Computed values

Within r2SCAN+rVV10, ordered Sr0.5Ca0.5SO4 (space group Amm2) is found to have a density of 3.30 g/cm^3, an energy relative to competing phases of 23 meV per atom and an energy of cohesion of 5.20 eV per atom.
Cu2SiO3 (space group P-3) was studied in r2SCAN meta-GGA, where its net magnetization equals 0.00 μB per atom.
Cu3AgI4 (space group R3m) was studied in HSE06 hybrid DFT, where its calculated Eg^dir equals 2.47 eV.
Interstitial hydrogen in Pt6YTb (space group Fm-3m) was studied in r2SCAN+rVV10 (remark: in a cell of 8 atoms), where its Eb of one added H atom equals 0.08 eV and its volume occupied by a single inserted H atom equals 4.2 Å³.
Within HSE06+TS (on r2SCAN+rVV10's structures), VTeO4F (space group P2_1) (scheme: MBD-FI, parts: layers) is found to have a HSE06 exfoliation energy E_exf with TS dispersion correction of 28.3 meV Å⁻².
Ta3KSi6N12 (space group P-62m) was studied in r2SCAN+rVV10, where its modulus of rigidity (G) equals 61 GPa and its Young modulus equals 155 GPa.
A dilute Cu solute in FeGa4 (space group Im-3m) was studied in r2SCAN meta-GGA, where its copper heat of solution equals 0.46 eV, its Cu solution enthalpy at saturation equals 0.76 eV, its Cu impurity relaxation volume Ω_rel equals -5.4 Å³ and its enthalpy of solution at saturation relative to that from the pure element equals 0.30 eV.
a CrCsTe(001) slab (space group P4/nmm) was studied in r2SCAN+rVV10, where its workfunction equals 1.58 eV.
Within r2SCAN meta-GGA, Ta2Hg2O7 (space group Fd-3m) is found to have a high-frequency dielectric constant ε∞ (r2SCAN) of 6.17.
Hf6W3Mo2Re6Zn (space group C2) (pair: Re W) was studied in a learned potential, where its lowest energy to swap two atoms with a machine-learned force field (MLFF-optimized cells, not reoptimized by DFT) equals 0.00 eV and its MLIP energy of the most stable alternative ordering relative to the crystal (smallest cells, or any cell if clearly below the crystal, relaxed with the MLIP but not DFT) equals 0.0 meV per atom.
a Zn8Cd7GdAsTe7Se8(101) slab (space group Cm) was studied in r2SCAN+rVV10, where its surface formation energy equals 0.47 J m⁻².
Within r2SCAN+rVV10, the (010) surface of CsRbSe2 (space group Pmc21) is found to have an IE (semilocal DFT) of 2.56 eV and a CBM depth below vacuum (semi-local functional) of 1.03 eV.
Ga2Cu2Ca5As4S2 (space group R-3m) was studied in r2SCAN+rVV10, where its net magnetization equals 0.00 μB per atom.
Pt2In3 (space group P3m1) was studied in r2SCAN meta-GGA, where its atomic volume equals 20.2 Å^3/atom.
Sn3Be2Se3S3Cl4 (space group P-1) was studied in r2SCAN meta-GGA, where its E_f equals -0.91 eV per atom.
Ca10O26P6 (space group P-3) was studied in r2SCAN meta-GGA, where its self-trapping energy EST of a hole equals 1.62 eV and its hole polaron level above the VBM equals 3.21 eV.
Ga3CdAs3Te (space group P6_3mc) was studied in r2SCAN meta-GGA, where its E_f equals -0.40 eV per atom.
Within r2SCAN meta-GGA, Ru2TaSi (space group Fm-3m) is found to have a density of 12.00 g/cm^3, an energy relative to competing phases of 76 meV per atom, an energy of cohesion of 6.81 eV per atom and a density of states at the Fermi level of 0.51 per eV per atom.
Within r2SCAN meta-GGA, BiNbTa2 (space group P4/nmm) is found to have an atomic volume of 21.6 Å^3/atom.
Within r2SCAN meta-GGA, TaSr3O6 (space group P2_1/c) is found to have a modulus of rigidity (G) of 46 GPa and a Young modulus of 120 GPa.
The (11-20) surface of SrAlGeH (space group P3m1) was studied in r2SCAN meta-GGA, where its surface formation energy equals 0.96 J m⁻².
A neutral silver vacancy in In3AgSe5 (space group C222_1) was studied in r2SCAN+rVV10, where its change in total cell magnetization due to one vacancy equals 0.00 μ_B.
Zr5Bi2O13 (space group P2_1/c) was studied in DFT (PBEsol), where its bulk modulus K equals 107 GPa.
Within r2SCAN+rVV10, an Al2ZnLiCsTe5(010) slab (space group P222_1) is found to have an IE (semilocal DFT) of 1.75 eV and a CBM depth below vacuum (semi-local functional) of 0.10 eV.